Calculated properties

Calculations on Mg<sub>3</sub>N<sub>2</sub> (Pn-3m) with DFT (r2SCAN) yield a net magnetization of 0.0 Bohr magnetons per atom.
With DFT (r2SCAN), we obtain for Sc2NiP (Amm2) a net magnetization of 0.0 Bohr magnetons per atom.
Calculations on Bi<sub>2</sub>O<sub>3</sub> (P-42<sub>1</sub>c) with r²SCANh yield a net magnetization of 0.0 Bohr magnetons per atom.
With r²SCAN+U, we obtain for TiV<sub>15</sub>O<sub>24</sub> (P1) (remark: the magnetic order is undecided) a net magnetization of 0.1 Bohr magnetons per atom.
With DFT (r2SCAN), we obtain for CaZn2Sb2 (P-3m1) a net magnetization of 0.0 Bohr magnetons per atom.
Calculations on YNiAl4 (Cmcm) with DFT (r2SCAN) yield a net magnetization of 0.0 Bohr magnetons per atom.
Calculations on ScTiO<sub>3</sub> (R-3) with r²SCAN+U yield a net magnetization of 0.0 Bohr magnetons per atom.
With r²SCAN+U, we obtain for SrSmCoO4 (I4mm) (remark: 4f moments left out) a net magnetization of 0.0 Bohr magnetons per atom.